Calculated properties

MoSn2S4Se2 [C2/m] was studied in PBEsol+DMFT, where its highest long-lived on-site d-electron moment in the paramagnetic (PM) phase equals 1.370 μ_B and its largest unscreened (instantaneous) d-shell local moment equals 2.165 μ_B. Within PBEsol+DMFT, Ni$_{6}$SbTa [P4/mmm] is found to have a highest long-lived on-site d-electron moment in the paramagnetic (PM) phase of 0.122 μ_B, a largest unscreened (instantaneous) d-shell local moment of 1.032 μ_B and a quasiparticle mass enhancement of 1.342. Ba3FeTa2O9 [P-3m1] (+3% biaxial strain in the (0001) plane, other dimensions held) was studied in PBEsol+DMFT, where its highest long-lived on-site d-electron moment in the paramagnetic (PM) phase equals 3.868 μ_B and its largest unscreened (instantaneous) d-shell local moment equals 3.888 μ_B. B$_{2}$Mn$_{5}$ [C2/c] (uniaxially strained by +3% along [010]) was studied in PBEsol+DMFT, where its highest long-lived on-site d-electron moment in the paramagnetic (PM) phase equals 0.884 μ_B, its largest unscreened (instantaneous) d-shell local moment equals 2.181 μ_B and its quasiparticle mass enhancement equals 1.839.